Simulation summary

| formula | case | theory | remark | log10[uptake rate on Mo(110) / uptake rate on Si3N4] at 250 °C | log10[uptake rate on Mo(110) / uptake rate on Si3N4] at 400 °C | log10[uptake rate on Mo(110) / uptake rate on Si3N4] at 550 °C |
|---|---|---|---|---|---|---|
| bare Mo(110) versus amorphous Si3N4 with surface densities of 4.3 nm⁻² NH2 and 4.3 nm⁻² NH | initial uptake of MoCl5 after the inhibitor diethyl disulfide (100 Pa; a full layer wherever it stays), gas-phase precursor at a pressure of 10 Pa | transition-state theory on optB88-vdW//r2SCAN+rVV10 (no better than guessing on published processes) | r2SCAN+rVV10 missed its lab check on sticking probabilities; first steps on ideal surfaces, not a film's selectivity; one patch of a glass that a learned potential made; the slab has a lower form; this approach missed its lab check on selectivity; uptake on Mo(110) is rough; uptake on Si3N4 may be too high | 0.0 | 0.0 | 0.4 |